First-principles data

Compound & Theory & Remark & Activation energy relative to the separately adsorbed reactants [eV] \\
\hline
step in which adsorbed CCHCCHCH(C)O and adsorbed O react to give adsorbed CCHCCCH(C)O and adsorbed OH on Ru(10-15) & optB88-vdW//rev-vdW-DF2 & the same calculation in rev-vdW-DF2 missed its lab check & 1.91 \\
the reaction AlI* + H* → Al* + HI* on Mo(111) & optB88-vdW//rev-vdW-DF2 & the same calculation in rev-vdW-DF2 missed its lab check; only an estimate, as no saddle converged & 2.20 \\